When WCrSi3C5 in P3m1 (on the lattice of WTiSi3C5) is calculated with r2SCAN, the mean distance to the nearest neighbour is 1.929 Å and the mean distance from the Cr site to its 4 nearest neighbours is 1.980 Å.